Simulation summary

Crystal, Method, Remark, 0 K thermochemical threshold energy [eV]
gas-phase dissociative electron attachment e⁻ + Te(NMe2) → Te⁻ + NMe2, ωB97M-V//ωB97X-D3(BJ), not checked against measurements, -0.07
reaction Zr(SiH3)Cl3(g) + e⁻ → ZrCl3⁺(g) + SiH3(g) + 2e⁻, PBE0-D3(BJ)//ωB97X-D3(BJ), not checked against measurements, 10.13